Computed values

r²SCAN predicts that GaInZn₁₁ (C2/m) has a quadrupole coupling size (Ga) of 12.0 MHz and a highest NQR line (Ga) of 6.79 MHz.
r²SCAN gives OsMo₂Ti₈ (C2/m) a colour CIELAB (L*) of 77, a colour CIELAB (a*) of 0.00, a colour CIELAB (b*) of -1 and a colour CIELAB (C*) of 1.
r2SCAN+U+rVV10 gives MoTlOI₄ (C2) an electrons per atom (filled shells, O 2p) of 4.6, a band centre from the valence band top (filled shells, O 2p) of -5.31 eV, an electrons per atom (filled shells, I 5p) of 5.2 and a band centre from the valence band top (filled shells, I 5p) of -1.96 eV.
r²SCAN gives SnHfAs₂ (P-6m2) a nearest neighbours (Hf–As) of 2.68 Å and a nearest neighbours (Sn–As) of 2.85 Å.